Computed values

* reaction IrO(EtCp)* → IrO* + (EtCp)* on Ir(211): r2SCAN+rVV10//rev-vdW-DF2 (remark: this method puts whole depositions too far uphill) ΔrE for separately adsorbed species -0.99 eV
* Mo(CH3C(O)CC(CH3)O)(acac)(ads) → Mo(acac)(ads) + CH3C(O)CC(CH3)O(ads) on Mo(110), acac: acetylacetonate: RPBE//rev-vdW-DF2 (remark: this method puts whole depositions too far uphill) ΔrE for separately adsorbed species -0.14 eV